Ba$_{2}$TiTaO$_{6}$ (space group Fm$\bar{3}$m, #225), (210) surface by r²SCAN -> workfunction 1.7 eV
Tb$_{3}$Pd$_{3}$Ga$_{8}$ (space group Imm2, #44), (010) surface by r²SCAN -> workfunction 3.6 eV
Magnéli phase Ti$_{8}$O$_{15}$, (010) surface by r²SCAN -> workfunction 4.0 eV
HfWSi (space group Pnma, #62), (001) surface by r²SCAN -> workfunction 4.3 eV
Ta$_{4}$S (space group P4/nmm, #129), (001) surface by optB88-vdW -> workfunction 4.3 eV
AlZrTe$_{3}$Cl (space group P$\bar{3}$m1, #164), (0001) surface by r²SCAN+D4 -> workfunction 6.5 eV
half-Heusler TiFeSb, (210) surface by r²SCAN -> workfunction 3.9 eV
ScMoGe (space group Pnma, #62), (101) surface by r²SCAN -> workfunction 3.6 eV